crystal  symmetry  functional  result
N9 Na1 Sc9  P4/mmm  r2SCAN meta-GGA  mass density 3.94 g/cm^3; energy relative to competing phases 77 meV per atom; atomisation energy per atom 6.22 eV atom⁻¹; total DOS at the Fermi energy 0.07 per eV per atom
Ac1 Hf2 N4 Nb1  R$\bar{3}$m  r2SCAN meta-GGA  compression modulus 217 GPa
Co1 Mn7 O48 Se8 Sr8  P312  r2SCAN+U  compression modulus 118 GPa
Li1 O6 Sb1 Sn1 Zn1  Pnn2  G0W0@r2SCAN  calculated E$_g$^G₀W₀ 4.59 eV